Computed values

[hybrid DFT (HSE06)] Hg2TeI2 (Cc): calculated least direct gap = 2.31 eV, density = 6.24 g/cm³, energy above competing phases = 12 meV/atom
[hybrid DFT (HSE06)] Zn3MnTe4 (P-43m): calculated least direct gap = 2.40 eV
[DFT (r2SCAN)] Hg4SiO4 (I41/a): calculated least direct gap = 1.85 eV
[DFT (r2SCAN)] K2WTcO6 (P4/mmm): calculated least direct gap = 1.23 eV